DFT results

* a-HfO₂ on a-SiO₂, O atom (bonded to 2 Si at 1.69 to 1.71 Å and 1 Hf at 2.40 Å; 3.3 Å from the defect's centre; 1.5 Å into the amorphous SiO2 from the interface) at interstitial O (charge -2; 1.4 Å into the amorphous SiO2 from the interface) in a stack: PBEsol ΔSCF on HSE06 geometries (remark: atoms' shifts narrowly missed their lab check; one small model of the interface; includes a wider rearrangement of the stack) O 1s CLS vs. the same atom with the defect absent -0.34 eV, O 1s core-level shift in the initial-state approximation, with respect to the same atom in the absence of the defect -0.43 eV, contribution of final-state screening to the oxygen 1s XPS shift compared with the same atom without the defect 0.09 eV
* orthorhombic Sb2Se3 (space group Pnma), interstitial K, with the pure elements as reservoirs: r2SCAN+rVV10 with HSE06 band edges (remark: a lower state may be missing; not converged with the cell's size; not checked against measurements) energy of defect formation with the Fermi level at the gap centre -1.20 eV, q minimizing the formation energy E_f(q) at EF = Eg/2 above the VBM 1 e
* amorphous In-Zn-O with In:Zn = 1:3, O atom (neighbours Zn at 1.88 Å (which has 4 O), Zn at 1.94 Å (4 O), Zn at 1.97 Å (4 O), Zn at 1.99 Å (4 O)), undefected host, quenched structure no. 6, broadening width 1 eV, energies corrected to reproduce the experimental peak in ZnO: r2SCAN with a full core hole (remark: not checked against measurements; a learned potential made the glass) σ_peak (O K-edge absorption, 1st of 3 peaks) 0.79 Mb, O K-edge XAS intensity at the top of peak 2 of 3 (as a cross section) 1.17 Mb, O K-edge XANES peak cross-section (peak 3 of 3) 0.40 Mb
* amorphous multicomponent oxide with In, Ga and Zn cations in a mole ratio of 1:1:2, Ga atom (with a share of the trapped electrons; neighbours O at 1.82, 1.87 and 1.91 Å; nearest metal Ga at 2.54 Å; 1.75 Å from the defect) at an O vacancy (charge 0; the missing O was bonded to 2 Ga and 1 Zn; nearest metals Ga at 1.5 Å, Ga at 1.7 Å, Zn at 2.0 Å, Zn at 3.5 Å and Ga at 3.6 Å): HSE06 on r2SCAN geometries (remark: such values missed their lab check; a learned potential made the glass; the sign means little, as η is near 1) ⁷¹Ga quadrupole coupling constant (C_Q) -9.8 MHz, asymmetry parameter η of the electric field gradient tensor 0.91
* β-Si3N4(0001) with 6.0 NH2 and 6.0 NH per nm², etch step (*N)2(*NH)Ge(NH2) + HCl(g) → (*N)2(*NH)GeCl + NH3(g) (HCl replacing NH2; Ge in place of the reacting Si atom), 1.50 nm² cell: r2SCAN+rVV10 (remark: not checked against measurements) overall reaction energy (isolated reactants to isolated products) -0.67 eV, relative energy of the adsorbed product state (separated reactants = 0) -0.95 eV, desorption energy of the gas-phase product 0.28 eV
* bixbyite indium(III) oxide (space group Ia3̄), vacant In site adjacent to substitutional Mg on the In site, 6-fold O-coordinated In site (mean distance 2.18 Å) and 6-fold O-coordinated In site (mean distance 2.19 Å), total magnetic moment 2 μB for q = 0 and 1 μB for q = -1: DD-r2SCAN (remark: one vibration describes it poorly; such values missed their lab check) Huang–Rhys factor S for relaxation in charge state 0 from the geometry of charge state -1 50, accepting-mode phonon energy ħΩ for charge state 0, along the 0/-1 configuration coordinate 25 meV, accepting-mode phonon energy ħΩ for charge state -1, along the 0/-1 configuration coordinate 29 meV
* HfHCp(NH) adsorbed on Hf/N-terminated HfN(100): optB88-vdW//rev-vdW-DF2 (remark: the same calculation in rev-vdW-DF2 missed its lab check) energy of formation from Hf(s), CH₄(g), NH₃(g) and H₂(g) 1.59 eV
* V_N–H pair near the SiO₂/GaN(11̄00) heterointerface, 0.5 angstroms inside the GaN from interface 1: HISS (remark: one site in one model; includes a wider rearrangement of the stack; the carrier is trapped on other atoms nearby; not checked against measurements) Eb(H) at constant q = 0 (vs. free H atom, Eb > 0 means bound) 2.42 eV
* the gas-phase dissociative electron attachment e⁻ + PdCl2(tmeda) → PdCl(tmeda) + Cl⁻, tmeda: tetramethylethylenediamine: ωB97M-V//ωB97X-D3(BJ) (remark: not checked against measurements) thermochemical onset at 0 K -0.31 eV
* tantalum mononitride (space group Fm3̄m), freestanding 1.14 nm (111) film, thickness 9 atomic layers, two Ta-terminated surfaces, T = 300 K, I ∥ [101̄]: RPBE on rescaled r2SCAN geometries (remark: not checked against measurements) G_ball/W (ΔEF = -0.2 eV) 12.3 G₀/nm, G_ball/W (ΔEF = -0.1 eV) 13.8 G₀/nm, G_ball/W (ΔEF = +0.1 eV) 14.0 G₀/nm, G_ball/W (ΔEF = +0.2 eV) 14.6 G₀/nm
* Nb atom at the [11̄00]-axis symmetric tilt grain boundary on the (112̄3) plane of hcp Ru, solute on the Ru site 1.7 Å away from the interface plane, boundary area of 0.83 nm² per solute atom: r²SCAN (remark: this method missed its lab check) solute segregation energy, referenced to a substitutional site in bulk Ru (negative values favour segregation) -0.35 eV
* Mo(110)/monoclinic HfO₂(010)/Mo(110) stack, O atom (bonded to 1 Al at 1.93 Å, 2 Hf at 2.10 to 2.16 Å and 1 Mo at 2.33 Å; bonded to the added Al; 1.6 Å into the monoclinic HfO2(010) from the electrode's outer plane) at Al on Mo's site (in the electrode's outer plane) in a stack: PBEsol ΔSCF on r2SCAN geometries (remark: atoms' shifts narrowly missed their lab check; one small model of the interface; the oxide's binding energies are probably too high) O 1s BE (vs. EF, calibrated to one measured line) 531.12 eV